Task: estimate the r2SCAN ΔSCF on r2SCAN+rVV10 geometries result for a C atom (bonded to H and 2 C, and to 3 Mo of the surface; one of 2 alike) of intact adsorbed (benzene)(1,3-cyclohexadiene)ruthenium on clean Mo(110) (coverage 0.89 per nm²) (remark: not checked against measurements; partly dissociated, with a bond stretched by over 18%).
Answer: core-level C 1s binding-energy shift (relative to C bonded to H, 2 C and Ru in gaseous Ru(C6H6)(chd), 1.41, 1.42 and 2.24 Å from its heavy neighbours, after adding the adsorbate-free surface's work function) -1.24 eV, initial-state part of the C 1s shift (relative to C bonded to H, 2 C and Ru in gaseous Ru(C6H6)(chd), 1.41, 1.42 and 2.24 Å from its heavy neighbours, after adding the adsorbate-free surface's work function) 1.32 eV and final-state (screening) part of the C 1s shift (relative to C bonded to H, 2 C and Ru in gaseous Ru(C6H6)(chd), 1.41, 1.42 and 2.24 Å from its heavy neighbours, after adding the adsorbate-free surface's work function) -2.56 eV

Q: What does RPBE ΔSCF on r2SCAN+rVV10 geometries give for a C atom (bonded to H, C and N; 4.3 Å above the adsorbate-free surface's top heavy atom) of intact adsorbed imidazole on clean TiN(100) (coverage 0.86 per nm²) (remark: not checked against measurements; the hole is probably overscreened in this small cell; a charge-transfer final state, so the main line may lie higher)?
A: The core-level C 1s binding-energy shift (relative to C bonded to H, C and N in gaseous imidazole, 1.37 and 1.37 Å from its heavy neighbours, after adding the adsorbate-free surface's work function) is -2.14 eV.

Task: estimate the r2SCAN ΔSCF on r2SCAN+rVV10 geometries result for a C atom (bonded to H, C and N; one of 2 alike) of intact adsorbed 1,3-dimethylimidazol-2-ylidene on amorphous HfO2 with a surface OH density of 6.7 nm⁻² (coverage 0.84 per nm²) (remark: not checked against measurements; one small patch, and a learned potential made the glass).
Answer: core-level C 1s binding-energy shift (relative to C bonded to H, C and N in gaseous IMe) -0.14 eV, initial-state part of the C 1s shift (relative to C bonded to H, C and N in gaseous IMe) 0.86 eV and final-state (screening) part of the C 1s shift (relative to C bonded to H, C and N in gaseous IMe) -1.00 eV

Task: estimate the r2SCAN ΔSCF on r2SCAN+rVV10 geometries result for a C atom (bonded to 2 O, and to Ni of the surface) of intact adsorbed CO2 on clean NiAl(110) (coverage 1.08 per nm²) (remark: not checked against measurements; at best metastable, as a reacted form is lower).
Answer: ΔEB(C 1s) relative to C bound to 2 O in CO2(g), with the adsorbate-free work function φ added to the Fermi-referenced EB -6.13 eV, initial-state contribution to ΔCEBE(C 1s) w.r.t. C bonded to 2 O in an isolated CO2 molecule, with the work function φ of the adsorbate-free slab added -0.72 eV and relaxation contribution to the C 1s chemical shift relative to C bonded to 2 O in the free CO2 molecule, after addition of the adsorbate-free substrate's work function -5.41 eV

Q: What does PBEsol ΔSCF on r2SCAN+rVV10 geometries give for a C atom (bonded to 3 H and Si; one of 3 alike) of intact adsorbed SiMe3(NMe2) on clean Ir(111) (coverage 0.98 per nm²) (remark: not checked against measurements)?
A: The C 1s BE shift from C attached to 3 H and one Si in TMSDMA vapor, after addition of the adsorbate-free substrate's work function is -0.39 eV.

Q: What does PBEsol ΔSCF on r2SCAN+rVV10 geometries give for a C atom (in a molecule with no bond to the surface; bonded to 2 H, N and C; one of 4 alike) of intact adsorbed Zr(NEtMe)4 on CH3-functionalized a-SiO2 with 4.1 Si-CH3 sites per nm² (coverage 0.69 per nm²) (remark: not checked against measurements; one small patch, and a learned potential made the glass)?
A: The core-level C 1s binding-energy shift (relative to C bonded to 2 H, N and C in gaseous Zr(NEtMe)4) is -0.79 eV.

Task: estimate the r2SCAN ΔSCF on r2SCAN+rVV10 geometries result for a C atom (in C2H5; bonded to 2 H and C, and to Si of the surface) of reacted ZnEt2 (split into C2H5Zn (on Ni and Si) and C2H5 (on Si)) on bare, unpassivated NiSi(010) (space group No. 62, Pnma setting, b shortest) (coverage 0.44 per nm²) (remark: not checked against measurements; the thin slab distorts; the surface is metastable, as it has a lower form; other products may be lower).
Answer: core-level C 1s binding-energy shift (relative to C bonded to 2 H, C and Zn in gaseous ZnEt2, after adding the adsorbate-free surface's work function) -1.09 eV, initial-state part of the C 1s shift (relative to C bonded to 2 H, C and Zn in gaseous ZnEt2, after adding the adsorbate-free surface's work function) 1.07 eV and final-state (screening) part of the C 1s shift (relative to C bonded to 2 H, C and Zn in gaseous ZnEt2, after adding the adsorbate-free surface's work function) -2.16 eV

Q: What does PBEsol ΔSCF on r2SCAN+rVV10 geometries give for a C atom (bonded to 3 H and B; C-B 1.62 Å; one of 2 alike) of intact adsorbed BMe3 on amorphous Al2O3 with a surface OH density of 7.2 nm⁻² (coverage 0.90 per nm²) (remark: not checked against measurements; one small patch, and a learned potential made the glass; the surface is metastable, as it has a lower form)?
A: The core-level C 1s binding-energy shift (relative to C bonded to 3 H and B in gaseous BMe3) is -1.66 eV.

Task: estimate the r2SCAN ΔSCF on r2SCAN+rVV10 geometries result for a C atom (bonded to H and 2 C) of intact adsorbed Pt(MeCp)Me3 on Ru(0001) surface with a 1/4 ML p(2×2) oxygen adlayer in hcp hollow sites (coverage 0.99 per nm²) (remark: not checked against measurements; partly dissociated, with a bond stretched by over 18%).
Answer: core-level C 1s binding-energy shift (relative to C bonded to H, 2 C and Pt in gaseous Pt(MeCp)Me3, 1.42, 1.43 and 2.33 Å from its heavy neighbours, after adding the adsorbate-free surface's work function) -1.50 eV, initial-state part of the C 1s shift (relative to C bonded to H, 2 C and Pt in gaseous Pt(MeCp)Me3, 1.42, 1.43 and 2.33 Å from its heavy neighbours, after adding the adsorbate-free surface's work function) 0.51 eV and final-state (screening) part of the C 1s shift (relative to C bonded to H, 2 C and Pt in gaseous Pt(MeCp)Me3, 1.42, 1.43 and 2.33 Å from its heavy neighbours, after adding the adsorbate-free surface's work function) -2.01 eV

Q: What does r2SCAN ΔSCF on r2SCAN+rVV10 geometries give for a C atom (in C8H10O2Ru; bonded to O and Ru, and to 3 Co of the surface; one of 2 alike) of the adsorbed product of the step Ru(dmbd)(CO)3 → Ru(dmbd)(CO)2* + CO* (dmbd = 2,3-dimethylbutadiene) on clean Co(0001) (coverage 1.19 per nm²) (remark: not checked against measurements; the product may have lower forms)?
A: The C 1s core-level shift (CLS), vacuum-referenced by adding the adsorbate-free surface's work function, from the C with bonded neighbors O and Ru in gaseous Ru(dmbd)(CO)3 is -2.69 eV, the initial-state part of the C 1s shift (relative to C bonded to O and Ru in gaseous Ru(dmbd)(CO)3, after adding the adsorbate-free surface's work function) is 0.46 eV and the final-state (screening) part of the C 1s shift (relative to C bonded to O and Ru in gaseous Ru(dmbd)(CO)3, after adding the adsorbate-free surface's work function) is -3.15 eV.

Q: What does r2SCAN ΔSCF on r2SCAN+rVV10 geometries give for a C atom (in C2H3O2, which has no bond to the surface; bonded to 2 O and C) of reacted acetic acid (split into C2H3O2 (with no bond to the surface) and H (on N)) on NH2/NH3-terminated AlN(0001) (3:1, one adsorbate on each top Al atom) (coverage 1.00 per nm²) (remark: not checked against measurements; the slab has an unscreened polarization field; other products may be lower)?
A: The C 1s XPS chemical shift referenced to the C atom bonded to C and 2 O in the free AcOH molecule is -3.64 eV, the initial-state C 1s binding energy shift with respect to C bound to 2 O and another C in gaseous AcOH is -2.08 eV and the final-state contribution to the C 1s core-level shift relative to C bonded to 2 O and C in gas-phase AcOH is -1.56 eV.

Task: estimate the PBEsol ΔSCF on HSE06 geometries result for a C atom (bonded to 1 C at 1.64 Å and 3 Si at 1.92 to 1.94 Å; 2.1 Å from the defect's centre; 1.3 Å into the 4H-SiC from the interface at the Si face (0001) of 4H-SiC) at a C dangling bond (backed by three C, a C on a Si site of the top layer) with added Cl (charge 0; at the interface at the Si face (0001) of 4H-SiC) in a stack of 4H-SiC with SiO2 films on its polar faces (model 4) (remark: atoms' shifts narrowly missed their lab check; one small model of the interface).
Answer: C 1s BE shift vs. the same atom without the defect 0.14 eV, C 1s chemical shift due to initial-state effects, relative to the same atom in the defect-free system 0.19 eV and final-state relaxation contribution to the C 1s BE shift vs. the same atom with no defect -0.05 eV

Task: estimate the r2SCAN ΔSCF on r2SCAN+rVV10 geometries result for a C atom (bonded to 3 H and N; one of 6 alike) of intact adsorbed Sn(NMe2)4 on clean RuAl(110) (coverage 1.00 per nm²) (remark: not checked against measurements; partly dissociated, with a bond stretched by over 18%; at best metastable, as a reacted form is lower).
Answer: C 1s BE shift vs. C bonded to 3 H and N in Sn(NMe2)4(g) (WF of adsorbate-free surface added) -1.14 eV, C 1s core-level shift in the initial-state approximation, referenced to C with 3 H and one N as bonded neighbors in gaseous Sn[N(CH3)2]4, with the pre-adsorption work function added 1.04 eV and final-state (screening) part of the C 1s shift (relative to C bonded to 3 H and N in gaseous Sn(NMe2)4, after adding the adsorbate-free surface's work function) -2.18 eV

Task: estimate the HSE06 ΔSCF on r2SCAN+rVV10 geometries result for a C atom (in C6H17N2OZr; bonded to 2 H, N and C; one of 2 alike) of the adsorbed product of the step O-Zr(NEtMe)3* + H2O → O-Zr(NEtMe)2(OH)* + HNEtMe (earlier: Zr(NEtMe)4 binds at O-H and loses NEtMe as HNEtMe) on hydroxylated (-111) surface of monoclinic ZrO2 with 4.5 bridging OH groups per nm² (coverage 0.75 per nm²) (remark: not checked against measurements; the product may have lower forms).
Answer: core-level C 1s binding-energy shift (relative to C bonded to 2 H, N and C in gaseous Zr(NEtMe)4) -0.30 eV

Task: estimate the r2SCAN ΔSCF on r2SCAN+rVV10 geometries result for a C atom (in C6H18N3Si; bonded to 3 H and N; C-N 1.48 Å) of reacted SiH(NMe2)3 (split into C6H18N3Si (on O and Zn) and H (on Ga)) on pristine am-InGaZnO4 surface (coverage 0.86 per nm²) (remark: not checked against measurements; one small patch, and a learned potential made the glass; other products may be lower).
Answer: C 1s core-level shift relative to C bonded to 3 H and N in gas-phase SiH(NMe2)3 0.76 eV, C 1s XPS binding energy shift due to initial-state effects, relative to C attached to 3 H and N in 3DMAS vapor 2.12 eV and final-state (screening) part of the C 1s shift (relative to C bonded to 3 H and N in gaseous SiH(NMe2)3) -1.36 eV

Task: estimate the r2SCAN ΔSCF on r2SCAN+rVV10 geometries result for a C atom (in C9H10O2Ru; bonded to 2 H, C and Ru) of reacted RuCpEt(CO)2 (inserted into a surface Si-N bond) on amorphous Si3N4 with areal densities of 4.3 × 10¹⁴ NH2/cm² and 4.3 × 10¹⁴ NH/cm² (coverage 0.86 per nm²) (remark: not checked against measurements; one small patch, and a learned potential made the glass; the surface is metastable, as it has a lower form; other products may be lower).
Answer: core-level C 1s binding-energy shift (relative to C bonded to 2 H, C and Ru in gaseous RuCpEt(CO)2) -2.08 eV, initial-state part of the C 1s shift (relative to C bonded to 2 H, C and Ru in gaseous RuCpEt(CO)2) -1.23 eV and final-state (screening) part of the C 1s shift (relative to C bonded to 2 H, C and Ru in gaseous RuCpEt(CO)2) -0.85 eV